DFT (PBEsol) run on monoclinic ordered Ge0.75Si0.25O2 [P2/m, #10] finished: static dielectric constant ε0 = 13.1
PBE+D3(BJ) run on trigonal ordered WS1.5Se0.5 [P3m1, #156], -0.5% biaxial strain in the (0001) plane finished: static dielectric constant ε0 = 12.2
DFT (PBE) run on hexagonal alpha-Al2S3, +2% biaxial strain in the (0001) plane, other dimensions held finished: static dielectric constant ε0 = 8.4
r2SCAN+D3(BJ) run on ScInN2 [Pmn21] finished: static dielectric constant ε0 = 11.6